Simulation summary

With DFT (PBEsol), we obtain for HfO$_9$Sr$_3$Ti$_2$ (P4/mmm) (5 GPa) a calculated direct band gap of 2.071 eV.
With HSE06@PBE, we obtain for a nanosheet of BrClIn$_2$ (in-plane ε$_{xx}$ = ε$_{yy}$ = +2%) a calculated direct band gap of 3.127 eV.
Calculations on Ga5P3As2 (R3m) with GW (G₀W₀@PBE) yield a calculated direct band gap of 1.684 eV. Experiment gives GaP0.6As0.4 (alloy, F-43m) a smallest direct gap of 2.16 eV (polycrystal, 1e+17 carriers per cm³, 300 K, electroreflectance).
With DFT (r2SCAN), we obtain for H$_6$Na$_3$O$_7$Ta (R3) (+0.8% (0001) biaxial strain) a calculated direct band gap of 5.198 eV.
Calculations on 2H-GeSi with DFT (PBEsol) yield a calculated direct band gap of 0.383 eV.
Calculations on cubic perovskite lanthanum aluminum oxide (+2% (001) biaxial strain) with HSE06@PBE yield a calculated direct band gap of 5.027 eV. In experiments on unstrained LaAlO3 (perovskite, R-3c), the band gap is 5.6 eV.
With DFT (PBEsol), we obtain for CdMgSe$_4$Zn$_2$ (Cm) a calculated direct band gap of 1.183 eV.
Calculations on HgS$_2$Se$_2$Zn$_3$ (P3m1) with DFT (PBEsol) yield a calculated direct band gap of 0.674 eV.
Calculations on a nanosheet of Ga$_2$SeTe with HSE06@PBE yield a calculated direct band gap of 1.945 eV.
With DFT (r2SCAN), we obtain for KLaZr2O6 (I-42m) a calculated direct band gap of 4.218 eV.
Calculations on HfO$_8$Si$_2$Ti (I$\bar{4}$m2) with DFT (LDA) yield a calculated direct band gap of 2.557 eV.
Calculations on Hf$_3$S$_3$Se$_7$Zr$_2$ (P3m1) (+1.5% (0001) biaxial strain, out-of-plane dimension fixed) with r²SCAN+D3(BJ)-ATM yield a calculated direct band gap of 1.398 eV.
Calculations on GeO$_6$Si$_2$ (C222) with PBE0 yield a calculated direct band gap of 7.354 eV.
With HSE06@PBE, we obtain for rock salt silver(I) chloride (+0.75% uniaxial deformation along [110]) a calculated direct band gap of 4.681 eV. In experiments on unstrained AgCl (Fm-3m), the smallest direct gap is 5.15 eV (single crystal, direct transition at zone centre).
With HSE06@PBE, we obtain for CdF$_8$Mg$_3$ (Pm$\bar{3}$m) a calculated direct band gap of 6.870 eV.
Calculations on Ag$_3$AsO$_3$ (R3c) with HSE06@PBE yield a calculated direct band gap of 3.270 eV.
Calculations on AgCsH$_4$O$_5$S (Cm) with PBE0@PBE yield a calculated direct band gap of 5.764 eV.
With r²SCAN+D3(BJ), we obtain for a nanosheet of BiSbSeTe$_2$ a calculated direct band gap of 1.251 eV.
With HSE06@PBE, we obtain for KLiH2O2 (Pm) (-3% biaxial strain in the (100) plane, other dimensions held) a calculated direct band gap of 4.850 eV.
With hybrid DFT (HSE06), we obtain for AlN$_2$Y (R$\bar{3}$m) a calculated direct band gap of 3.332 eV.
With DFT (PBE), we obtain for BaHf$_2$O$_6$Pb (P4/mmm) (+1.5% (110) biaxial strain) a calculated direct band gap of 3.486 eV.
Calculations on Al$_2$O$_8$SnW (Cm) (+2.25% [100]/[010] shear strain) with HSE06@PBE yield a calculated direct band gap of 3.947 eV.
With HSE06@PBE, we obtain for rock-salt BaO (Fm-3m) a calculated direct band gap of 3.516 eV. In experiments on it, the smallest direct gap is 3.98 eV (NaCl type, single crystal, 2 K, direct gap at X point).
Calculations on Ge$_4$HfN$_8$Si (R3m) (-0.8% (10$\bar{1}$0) biaxial strain) with HSE06@PBE yield a calculated direct band gap of 3.236 eV.